* trigonal GeReS2Se2 (P3m1): LDA N(E) within ~0.2 eV of EF 0.693 states/eV per atom, spin polarisation of the electronic states near the Fermi level 35.90 %, largest local magnetic moment (spin contribution) 0.497 Bohr magnetons
* orthorhombic Ni5CoSi2Ge (Amm2): PBE N(E) within ~0.2 eV of EF 0.526 states/eV per atom
* cubic Pb2SrHfO6 (Fm-3m): PBEsol N(E) within ~0.2 eV of EF 1.262 states/eV per atom
* Pd4Al3Sn (R3): PBE N(E) within ~0.2 eV of EF 0.204 states/eV per atom
* rhombohedral Au2InSnSb2 (R3m), +0.75% uniaxial strain parallel to [0001]: PBE+D3(BJ) N(E) within ~0.2 eV of EF 0.444 states/eV per atom
* cubic V6NiSi (Pm-3): PW91 N(E) within ~0.2 eV of EF 1.779 states/eV per atom, largest local magnetic moment (spin contribution) 0.002 Bohr magnetons
* Ag4CuAl5 (P-6m2), -2.25% uniaxial strain along [0001], other dimensions held: PBEsol N(E) within ~0.2 eV of EF 0.262 states/eV per atom, applied uniaxial stress (σ > 0 for tension) -5.067 GPa
* tetragonal YNi2Si2 (I4/mmm): revPBE N(E) within ~0.2 eV of EF 0.614 states/eV per atom